DFT (r2SCAN) predicts that shandite-type Pd3Pb2Se2 has a magnetic moment of 0.00 μB per atom.

DFT (r2SCAN) predicts that Mg1 Sr1 Tl1 [Imm2] has a magnetic moment of 0.00 μB per atom.

r2SCAN+rVV10 predicts that Sc1 Se3 Y1 [Pnma] has a magnetic moment of 0.00 μB per atom.

DFT-PBE gives As2 Ca4 Li1 Te1 [I4/mcm] a magnetic moment of 0.12 μB per atom.

DFT-PBE predicts that In1 Li3 [P21/m] has a magnetic moment of 0.00 μB per atom.

DFT (r2SCAN) gives Mg2 Ni1 Rh1 [Fm-3m] a magnetic moment of 0.00 μB per atom.

DFT (r2SCAN) gives Ga1 Ir4 Ni1 W2 [I4/mmm] a magnetic moment of 0.00 μB per atom.

r2SCAN+rVV10 predicts that half-Heusler ZrCoBi has a magnetic moment of 0.00 μB per atom.

r2SCAN+rVV10 predicts that Mo1 Te6 W2 [Cm] has a magnetic moment of 0.00 μB per atom.

r2SCAN+rVV10 predicts that CsNaAg2Te2 [P-6m2] has a magnetic moment of 0.00 μB per atom.

r2SCAN+rVV10 predicts that Bi7O6S2F5 [Cm] has a magnetic moment of 0.00 μB per atom.

DFT (r2SCAN) gives As1 F1 Sr2 [P4/nmm] a magnetic moment of 0.00 μB per atom.

r2SCAN+rVV10 gives tetragonal perovskite potassium niobate a magnetic moment of 0.00 μB per atom.

r2SCAN+rVV10 predicts that Cu2 Si2 Ti1 [I4/mmm] has a magnetic moment of 0.00 μB per atom.

r2SCAN+rVV10 gives Cs1 Lu1 S4 Sn1 [P21] a magnetic moment of 0.00 μB per atom.

DFT (r2SCAN) predicts that Li2 Mo1 Nb1 O4 [P-6m2] has a magnetic moment of 0.00 μB per atom.

DFT-PBE predicts that Pb2 Rb2 S3 [C2/m] has a magnetic moment of 0.00 μB per atom.

r2SCAN+U predicts that B1 F5 Mn1 [C2/c] has a magnetic moment of 0.00 μB per atom.

DFT (r2SCAN) gives As2 Ba1 Pt2 Sr1 [P-3m1] a magnetic moment of 0.00 μB per atom.

DFT (r2SCAN) gives LuAuSn [P63mc] a magnetic moment of 0.00 μB per atom.

DFT (r2SCAN) predicts that MnMoF6 [R-3] has a magnetic moment of 0.00 μB per atom.

r2SCAN+U+rVV10 gives Tl2WCl6 [P4/mnc] a magnetic moment of 0.00 μB per atom.

r2SCAN+rVV10 gives Fe4 O11 V2 [P321] a magnetic moment of 0.00 μB per atom.

Experiment gives MnCr2S4 (spinel, Fd-3m) a saturation moment per atom of 0.171 μB (1.5 K, extrapolated to zero field, magnetization). hybrid DFT (HSE06) gives manganese thiochromite [P63mc] a magnetic moment of 0.86 μB per atom.